First-principles data

## zinc-blende CdTe [F-43m], Cl on Te's site, charge +1, atom: Cd with 3 Te at 2.80 Å and 1 Cl at 2.95 Å, 3.0 Å from the defect
PBEsol ΔSCF on r²SCAN geometries results
remark: such values missed their lab check, which had only other elements
ΔEB(Cd 3d) relative to the perfect crystal: 0.52 eV